First-principles data

## B2H6(ads) on Si0.5Ge0.5(100)-(2×1)-H, with two H per dimer, one on each atom, coverage 0.82 per nm², intact
r²SCAN+rVV10 results
remark: one random arrangement of the alloy
shortest nonbonded distance from adsorbate H to surface Ge: 3.24 Å
largest change in B-H bond length on adsorption: 0.004 Å